First-principles data

PBEsol run on AlIn2Sb2As (No. 156), (11-20) facet, d_slab = 4.4 Å finished: mean distance to the nearest neighbour = 2.608 Å, distance between the film's outermost nuclei = 3.112 Å, shortest distance between two atoms = 2.433 Å